Calculated properties

Q: What does PBE0-D3(BJ) give for the gas-phase reaction MoOF4 + NH3 → MoOF3(NH2) + HF (remark: not checked against measurements)?
A: The reaction enthalpy change, ΔH_rxn (298 K) is 46.0 kJ mol⁻¹ and the ΔS_rxn at 298 K and 1 bar is 11 J/(mol K).

Q: What does ωB97M(2)//PBE0-D3(BJ) give for the gas-phase reaction TeH(OEt) → TeH2 + MeCHO (remark: not checked against measurements)?
A: The reaction enthalpy change, ΔH_rxn (298 K) is 2.0 kJ mol⁻¹.

Q: What does PBE0-D3(BJ)//ωB97X-D3(BJ) give for the gas-phase formation of WH(O)F3 and Al(CH3)2F from WOF4 and AlH(CH3)2 via ligand exchange (remark: not checked against measurements)?
A: The enthalpy change from reactants to products at 298 K is -60.5 kJ mol⁻¹.

Q: What does CCSD(T)//PBE0-D3(BJ) give for the gas-phase reaction ZnI2 + HF → ZnFI + HI (remark: not checked against measurements)?
A: The reaction enthalpy change, ΔH_rxn (298 K) is 83.4 kJ mol⁻¹.